First-principles data

Q: What does r²SCAN give for SnO<sub>2</sub> (P6<sub>2</sub>22)?
A: The energy relative to the C2221 structure is 24.18 meV/atom.

Task: estimate the PBE+D3 result for SiO<sub>2</sub> (I4<sub>1</sub>/amd).
Answer: energy relative to the C2221 structure 80.36 meV/atom

Q: What does PBE+D3(BJ) give for H<sub>2</sub>O (Cmc2<sub>1</sub>)?
A: The energy relative to the C2221 structure is -36.60 meV/atom.